germanium-doped Hf0.5Zr0.5O2, monoclinic P21/c polymorph, 6.25% cation-site doping, clamped to the polar phase's (001) plane at +2% biaxial strain, in its own lowest orientation, one quasi-random Hf15Zr15Ge2O64 cell; DFT-PBEsol (remark: not checked against measurements); average low-frequency dielectric constant at constant strain: 19.6; static permittivity normal to the film at fixed strain, with its long axis in the film's plane and its twofold axis in the film's plane: 22.2; mean high-frequency relative permittivity: 5.09; minimum principal value of the static relative permittivity tensor at fixed strain: 16.8; intermediate principal static dielectric constant (strain-clamped): 19.9; largest principal static relative permittivity ε^S: 22.2
monoclinic (P21/c) Hf0.5Zr0.5O2 with Ti on 9.38% of the cation sites, stress-free, one quasi-random Zr15Hf14Ti3O64 cell; DFT-HSE06; average low-frequency dielectric constant at constant strain: 20.1; minimum principal value of the static relative permittivity tensor at fixed strain: 16.0; intermediate principal static dielectric constant (strain-clamped): 20.6; largest principal static relative permittivity ε^S: 23.5
monoclinic (P21/c) Hf0.5Zr0.5O2 with Y on 12.5% of the cation sites and compensating vacancies on 3.12% of the O sites, clamped to the polar phase's (111) plane at +2% biaxial strain, in its own lowest orientation, one quasi-random Hf14Zr14Y4O62 cell; DFT-r2SCAN (remark: not checked against measurements); average low-frequency dielectric constant at constant strain: 19.6; strain-clamped static relative permittivity normal to the film, long axis at about 55° and twofold axis at about 55° to the normal, which lies in the obtuse angle: 20.0; mean high-frequency relative permittivity: 4.67; minimum principal value of the static relative permittivity tensor at fixed strain: 16.9; intermediate principal static dielectric constant (strain-clamped): 20.2; largest principal static relative permittivity ε^S: 21.6
Tm-doped polar orthorhombic ZrO2 (Pca2₁) with Tm on 12.5% of cation sites and charge-compensating vacancies on 3.12% of O sites, stress-free, one quasi-random Zr28Tm4O62 cell; DFT-PBEsol; average low-frequency dielectric constant at constant strain: 30.8; ε_11^S (static, a = long axis): 23.7; ε_b at fixed strain (static): 28.8; ε_33^S (static, polar axis c): 40.0
HfO2 in the polar orthorhombic Pca2_1 structure with Y replacing 6.25% and Gd replacing 6.25% of the cations, charge-balanced by vacancies on 3.12% of the O sites, stress-free, one quasi-random Hf28Y2Gd2O62 cell; DFT-PBEsol; average low-frequency dielectric constant at constant strain: 23.2; ε_11^S (static, a = long axis): 20.3; ε_b at fixed strain (static): 23.8; ε_33^S (static, polar axis c): 25.4
Al-doped polar orthorhombic ZrO2 (Pca2₁) with Al on 6.25% of cation sites and charge-compensating vacancies on 1.56% of O sites, (111) film at 0% biaxial strain, one quasi-random Zr30Al2O63 cell; DFT (LDA) (remark: not checked against measurements); average low-frequency dielectric constant at constant strain: 29.6; out-of-plane static dielectric constant at fixed strain: 32.5; mean high-frequency relative permittivity: 5.37; ε_11^S (static, a = long axis): 21.3; ε_b at fixed strain (static): 27.7; ε_33^S (static, polar axis c): 39.7
tetragonal (P42/nmc) ZrO2 with La on 12.5% of the cation sites and compensating vacancies on 3.12% of the O sites, with the dopants filling adjacent cation planes in turn, normal to the polar phase's a axis, stress-free, Zr28La4O62 cell; DFT-r2SCAN (remark: the same calculation in r2SCAN+rVV10 missed its lab check; the tetragonal cell is distorted, and is tetragonal only on average; the cell is held, and may deform if free; functionals disagree widely); average low-frequency dielectric constant at constant strain: 49.5; minimum principal value of the static relative permittivity tensor at fixed strain: 29.2; intermediate principal static dielectric constant (strain-clamped): 37.2; largest principal static relative permittivity ε^S: 82.2
P21/c ZrO2 with 3.12% of the cations replaced by Ga and 3.12% by Nb, stress-free, one quasi-random Zr30GaNbO64 cell; r2SCAN+rVV10; average low-frequency dielectric constant at constant strain: 20.3; minimum principal value of the static relative permittivity tensor at fixed strain: 16.5; intermediate principal static dielectric constant (strain-clamped): 21.3; largest principal static relative permittivity ε^S: 23.0
perovskite (SrTiO3)_4 cell with 1 Sr missing and W occupying 1 of the Ti positions, lowest arrangement found, stress-free, space group P1, pseudocubic axes a ≤ b ≤ c, single domain at 0 K and fixed strain; DFT-PBEsol (remark: the same calculation in r2SCAN+rVV10 missed its lab check; the cell is polar, so this may be a frozen ferroelectric's response; omits the quantum motion that keeps real SrTiO3 non-polar); average static permittivity ⟨ε_s⟩: 142; static dielectric constant along a: 235; static dielectric constant along b: 126; static dielectric constant along c: 64.1
Al/V co-substituted Pca2₁ HfO2 (Al on 3.12% of cation sites, V on 3.12% of cation sites), stress-free, one quasi-random Hf30AlVO64 cell; r2SCAN+rVV10; average low-frequency dielectric constant at constant strain: 24.3; ε_11^S (static, a = long axis): 21.8; ε_b at fixed strain (static): 25.8; ε_33^S (static, polar axis c): 25.2
rutile-structured TiO2 with 1 magnesium substituted for titanium and 1 missing oxygen atom per 8 formula units, lowest arrangement found, (110) film clamped to the lattice of IrO2, space group Cm, the ideal rutile cell's axes a ≤ b, single domain at 0 K and fixed strain; r2SCAN+rVV10 with PBEsol's Born charges and ε∞ (remark: this method missed its lab check; functionals disagree on whether it's polar; for one orientation of the dopants; the cell is polar, so this may be a frozen ferroelectric's response; undoped rutile TiO2 comes out much too soft); average static permittivity ⟨ε_s⟩: 67.2; zero-frequency dielectric constant for E ⊥ film plane: 76.1; static dielectric constant along a: 72.0; static dielectric constant along b: 72.0; static dielectric constant along c: 57.5
t-ZrO2 (space group P42/nmc) co-doped with 6.25% Y and 3.12% Ti on cation sites plus 1.56% compensating V_O per O site, stress-free, one quasi-random Zr29Y2TiO63 cell; DFT-r2SCAN (remark: the same calculation in r2SCAN+rVV10 missed its lab check); average low-frequency dielectric constant at constant strain: 41.0; minimum principal value of the static relative permittivity tensor at fixed strain: 21.2; intermediate principal static dielectric constant (strain-clamped): 46.9; largest principal static relative permittivity ε^S: 54.7